Calculated properties

compound & symmetry & system & functional & remark & result \\
\hline
Ru(0001) (clean surface) & - & reaction Hf(OtBu)4 → C16H35HfO4* + H* (by C-H scission; Hf(OtBu)4 = tetrakis(tert-butoxo)hafnium) at a full inhibitor layer of (dimethylamino)trimethylsilane (bound by SiMe3(NMe2) → SiC5H14N* + ½ H2; 1.9 per nm²), less one molecule per cell,, 1.57 nm² supercell, gas pressure 10 Pa & transition-state theory on r2SCAN+rVV10 & not checked against measurements; an unconfirmed saddle; assumes that the H is carried off; the inhibitors move aside, over an unknown barrier; with estimated vibrations & lg(r$_{net}$ / s⁻¹) per site, competing pathways excluded, T = 150 °C 3.7; lg(r$_{net}$ / s⁻¹) per site, competing pathways excluded, T = 250 °C 2.1; lg(r$_{net}$ / s⁻¹) per site, competing pathways excluded, T = 350 °C 0.9 \\
HfO$_{2}$:Sm (6.25 cat%) in the monoclinic P21/c phase with compensating V_O on 1.56% of sites & - & unstressed, disorder represented by a single Hf$_{30}$Sm$_{2}$O$_{63}$ quasirandom cell & r2SCAN+rVV10 & - & density (ρ) 9.895 g/cc; effective IR-active phonon frequency 339 cm⁻¹ \\
a-InGaZnO$_{4}$ at a low density of 5.53 g/cm³ & - & O atom (bonded to 1 In and 2 Ga at 1.81 to 2.14 Å), melt-quench model no. 1, without defects & r2SCAN with semicore states & such values missed their lab check; a learned potential made the glass & ¹⁷O quadrupole coupling C_Q (eQV_zz/h) 4.51 MHz \\
tetragonal P42/nmc HfO$_{2}$ with Ba substituting 6.25% of the cation sites and charge-compensating vacancies on 3.12% of the O sites & - & polar-phase (001) in-plane lattice, ε$_{∥}$ = 0%, this phase in its lowest-energy epitaxial orientation, single quasirandom Hf$_{30}$Ba$_{2}$O$_{62}$ supercell & r2SCAN+rVV10 & the tetragonal cell is distorted, and is tetragonal only on average & density (ρ) 10.169 g/cc; effective IR-active phonon frequency 266 cm⁻¹ \\
beta-Ga$_{2}$O$_{3}$ & No. 12 & iron incorporated on the gallium sublattice (FeGa), at the Ga site with 6 O neighbors (average distance 2.00 Å), spin moment 4 μB in the +1 charge state and 5 μB in the 0 charge state & r2SCAN & the spin is unsure; such barriers missed their lab check, and real ones can be far lower & height of the crossing point above the initial-state minimum in the configuration coordinate diagram, electron capture at q = +1 0.43 eV \\
amorphous SiO$_{2}$ with 4.1 OH per 100 Å² of surface & - & reaction Ru(PhEt)(Et-chd) → Ru(PhEt)* + Et-chd (Ru(PhEt)(Et-chd) = (1-ethyl-1,4-cyclohexadiene)(ethylbenzene)ruthenium) at a full inhibitor layer of (dimethylamino)trimethylsilane (bound by SiMe3(NMe2) + H* → SiC3H9* + C2H7N; 2.8 per nm²), less one molecule per cell,, in-plane cell area 1.45 nm² & ωB97M-V//r2SCAN+rVV10 & not checked against measurements; from a constrained structure, not a true saddle; one patch of a glass that a learned potential made; the constraint may raise the top; the slab has a lower form; the top is only rough & E$_{TS}$ relative to the separated reactants 2.15 eV; E$_{a}$ from the adsorbed state 3.13 eV; shift of the transition-state energy by the inhibitor, inhibited less uninhibited surface, each at its best site 1.76 eV \\
the gas-phase dissociative ionization e⁻ + Re(OH)4 → Re(OH)3 + OH⁺ + 2 e⁻ & - & - & r2SCAN-D4//ωB97X-D3(BJ) & not checked against measurements & reaction threshold energy from thermochemistry at 0 K 16.43 eV \\
vacuum-separated HfO$_{2}$ (011) slab containing 8 cation layers and constructed from the monoclinic structure (space group P21/c) & - & double-sided H$_{2}$O adsorption, 2 per side per 37 Å² cell & r2SCAN on r2SCAN+rVV10 geometries & the same calculation in r2SCAN+rVV10 missed its lab check & surface formation energy (mean of both faces, relative to the crystal and free H2O at 0 K) 0.15 J m-2; adsorption energy per H$_{2}$O relative to the bare film (negative if favorable) -1.860 eV \\
gaseous Ir(NH2) & - & name: amidoiridium & ωB97M-V//ωB97X-D3(BJ) & not checked against measurements & adiabatic ionisation potential (AIP) 8.05 eV; vertical electron affinity (VEA) 0.66 eV; adiabatic electron affinity 0.89 eV; VDE of the anion 1.05 eV \\
Zr3In & Pm-3m & r2SCAN structure & r2SCAN + Boltzmann transport with a constant relaxation time & this method missed its lab check on Hall coefficients for a constant mean free path & ordinary R$_{H}$ (295 K, B → 0) 2.87 ×10⁻¹⁰ m³/C \\
4H-CSi & - & boron in an interstitial position ($\mathrm{B_{i}}$), 4H polytype, charge +3, atom: Si with 4 C at 1.83 to 1.94 Å and 1 B at 2.31 Å, 2.3 Å from the defect & r2SCAN & - & net Bader charge on Si in the ground state 2.75 e; Bader charge difference Δq of Si (defective minus pristine crystal) 0.01 e \\
p(2×1)-O/Mo(110) (0.5 ML, threefold hollow) & - & C atom (bonded to 2 H, C and Zn) of intact adsorbed ZnEt2, adsorbed at an areal density of 0.89/nm² & r2SCAN on r2SCAN+rVV10 geometries & at best metastable, as a reacted form is lower & net Bader charge of the carbon atom in the ground state -0.28 e; Q$_{Bader}$ of C (final state, incl. core-hole charge) -1.14 e; Bader electrons gained by the adsorbate upon core-hole creation (overestimates the charge transfer) 0.53 \\
amorphous TiO$_{2}$ with 4.1 OH per 100 Å² of surface & - & reaction MoOCl4 → MoOCl3* + Cl*, in-plane cell area 1.46 nm² & HSE06-D3(BJ)//r2SCAN+rVV10 & r2SCAN+rVV10 missed its lab check on barriers; a lower path may exist; one patch of a glass that a learned potential made & E$_{a}$ from the adsorbed state 0.53 eV; E$_{TS}$ relative to the separated reactants -0.82 eV \\
tetragonal P42/nmc ZrO$_{2}$ with Zn substituting 3.12% of the cation sites and charge-compensating vacancies on 1.56% of the O sites & - & polar-phase (001) in-plane lattice, ε$_{∥}$ = -2%, this phase in its lowest-energy epitaxial orientation, single quasirandom Zr$_{31}$ZnO$_{63}$ supercell & LDA & not checked against measurements & direction-averaged optical permittivity 5.54 \\
TiO$_{2}$ in the rutile structure with Al on 2 of the Ti sites and 1 O site left vacant in 16 formula units & - & most stable configuration found, (100)-oriented film, +2% in-plane biaxial strain, P1 symmetry, axes of the ideal rutile cell & r2SCAN+rVV10 & not checked against measurements; the rutile cell can't hold a distortion that may lower it; undoped rutile TiO2 comes out much too soft; includes local shifts around the defects & average Ti polar off-centering along a 0.036 Å; average Ti polar off-centering along b 0.039 Å; c component of the average Ti polar displacement 0.059 Å \\
amorphous Si$_{3}$N$_{4}$ film surface with NH$_{2}$ and NH site densities of 4.3 and 4.3 nm⁻², respectively & - & reaction [C2H2N3]* + Hf(NMe2)4 → NMe2* + [C2H2N3]Hf(NMe2)3 (Hf(NMe2)4 = tetrakis(dimethylamido)hafnium) at a full inhibitor layer of 1,2,4-triazole (bound by triazole + NH2* → C2H2N3* + NH3; 3.4 per nm²), 1.16 nm² supercell, gas pressure 10 Pa & transition-state theory on HSE06-D3(BJ)//r2SCAN+rVV10 & not checked against measurements; its edge-sharing tetrahedra may be unusually reactive; one patch of a glass that a learned potential made; the slab has a lower form; with estimated vibrations & decadic logarithm of the rate coefficient in s⁻¹ for reaction out of the adsorbed state at 250 °C -5.1 \\